Simulation summary

Crystal	Case	Method	Remark	Calculated doped-supercell band gap (filled to empty bands, sampled k-points) [eV]
4H-SiC:Te (P63mc, 1.56% of C sites, [Te] = 7.6×10²⁰ cm⁻³)	neutral dopants in a periodic supercell, hexagonal site with 4 Si neighbours, lattice fixed at the undoped host's r2SCAN values, site symmetry m, without spin-orbit coupling	HSE06 on r²SCAN geometries	not checked against measurements; another form is close in energy, and other methods may prefer it	0.591
heavily V-doped Si$_{3}$Ge (P-4m2) with 6.25% substitution on the Ge sublattice (7.5×10²⁰ cm⁻³)	ordered alloy, neutral dopants in a periodic supercell, undoped r2SCAN lattice parameters, without SOC	TASK on r²SCAN geometries	not checked against measurements; a negative gap means that bands overlap	-0.134